Calculated properties

We ran HSE06 hybrid DFT on a Zn interstitial defect in silicon-I (charge +1, spin 1/2, about Td symmetry, nucleus: Si with 4 Si at 2.36 to 2.42 Å and 1 Zn at 2.47 Å, 2.47 Å from the atom with the most spin, mean of 4 alike) (remark: probably depends on the cell's size; the isotropic part lacks core polarization) and found that its isotropic hyperfine interaction with the ²⁹Si nucleus is -52.4 MHz and its silicon-29 dipolar hyperfine coupling constant (A∥ − A_iso)/2 is 1.03 MHz.